First-principles data

As measured, GaAs0.25Sb0.75 (alloy, F-43m) has a band gap of 0.68 eV (polycrystal, 300 K, optical). With r2SCAN, we obtain for Ga4Sb3As [No. 38] (remark: doubtful: the gap is so narrow that the bands may be crossed or inverted) a theoretical energy gap of 0.02 eV.
Calculations on the point defect In_Ga (site 4 of 4) in Ga4SeS3 [No. 12] (1 out of 24) with r2SCAN+D3(BJ) yield a cell parameter a of 15.87 Å, a unit-cell parameter b of 3.644 Å, a c-axis lattice parameter of 12.61 Å, a mean dopant-site bond length (CN = 4) of 2.523 Å and a volumetric strain based on volume per atom of 0.870 %.
With HSE06, we obtain for Bi2InO4F [No. 12] a cell parameter a of 10.71 Å, a unit-cell parameter b of 3.419 Å and a c-axis lattice parameter of 6.841 Å.
Calculations on the point defect V_Ag× in Ti4CoAg [No. 123] (24-atom cell, μi = μi(pure element)) with MACE-MPA-0 (machine-learned potential) yield a defect formation energy of 1.55 eV.
Calculations on the point defect Al_Mo (site 1 of 2) in δ3-molybdenum mononitride (1 out of 16) with r2SCAN yield a cell parameter a of 5.740 Å, a c-axis lattice parameter of 5.598 Å and a volumetric strain based on volume per atom of -0.624 %.
With r2SCAN, we obtain for a neutral Au-on-Zn antisite in Zr2AuZn [P4/mmm] (32-atom cell, from the pure elements) a defect formation energy of -0.33 eV.
Calculations on MgCdZnSe3 [No. 156] with r2SCAN yield a cell parameter a of 4.178 Å and a c-axis lattice parameter of 10.28 Å.
With MACE-MPA-0 (machine-learned potential), we obtain for Mg4Co3RhSi2 [Amm2] a compression modulus of 101 GPa.
Calculations on a neutral N vacancy in LaN2 [I4/mmm] (24-atom cell, La-rich) with LAK (remark: doubtful: it includes the strain energy of another functional's geometry) yield a defect formation energy of -2.06 eV.
Calculations on the point defect V_Zn× (site 4 of 5) in Hg3Zn5SSe7 [No. 6] (32-atom cell, μi = μi(pure element)) with r2SCAN yield a defect formation energy of 3.35 eV.
Calculations on Ga2Al2SbP3 [Pm] with r2SCAN (remark: doubtful: it includes the strain energy of another functional's geometry) yield a formation energy per atom of -0.48 eV per atom.
With HSE06, we obtain for the point defect Ge_Bi in CsLi2BiBr6 [No. 148] (1 out of 4) an energy of substitution of 1.57 eV.